Calculated properties

Formula & Symmetry & System & Method & Density of states within about 0.2 eV of the Fermi energy [states/eV per atom] \\
\hline
antifluorite Mg2Sn & - & - & LDA+SOC & 0.103 \\
CdSnS3 & R3m & -1.5% uniaxial strain along [1-100] & PBE+D3 & 0.248 \\